When H2O adsorbed on a full inhibitor layer of methanethiol (bound by MeSH → CH3S* + ½ H2; 8.1 per nm²) on bare W(110) surface (1.48 nm² cell) is calculated with r2SCAN+rVV10, the closest approach of the molecule's H to any surface S atom is 2.39 angstrom and the sum of the Bader net atomic charges over the adsorbed molecule is -0.03 e.

We ran r2SCAN+rVV10 on H2O adsorbed on a full inhibitor layer of 1-octanethiol (bound by OctSH → C8H17S* + ½ H2; 5.7 per nm²) on bare Ru(0001) (1.57 nm² cell) and found that its closest approach of the molecule's H to any surface S atom is 2.47 angstrom and its sum of the Bader net atomic charges over the adsorbed molecule is -0.06 e.